compound, system, theory, remark, E_ads of the molecule (negative = bound) [eV]
amorphous SiO2 with 4.1 OH per nm², "trimethylgallium adsorbed, 1.45 nm² cell", ωB97M-V//r2SCAN+rVV10, not checked against measurements; one patch of a glass that a learned potential made; the slab has a lower form, -0.80